Calculated properties

| compound | system | theory | remark | piezoelectric tensor element e33 [C/m²] | piezoelectric tensor element e31 [C/m²] | piezoelectric tensor element e32 [C/m²] | piezoelectric tensor element e15 [C/m²] | piezoelectric tensor element e24 [C/m²] |
|---|---|---|---|---|---|---|---|---|
| polar orthorhombic (Pca21) HfO2 with Se on 6.25% of the anion sites | fully relaxed Hf32O60Se4 supercell, single-domain, x_1 along the long axis and x_3 along P, with P referenced to fluorite | r²SCAN+rVV10 | not checked against measurements | -1.55 | -1.12 | -0.66 | -0.09 | 0.44 |
| polar orthorhombic (Pca21) ZrO2 with Ge on 3.12% of the cation sites and Ce on 3.12% of the cation sites | stress-free, one quasi-random Zr30GeCeO64 cell, single domain, axis 1 the long one and 3 along the polarization as counted from fluorite | hybrid DFT (HSE06) | not checked against measurements | -1.51 | -2.18 | -1.82 | -0.35 | 0.79 |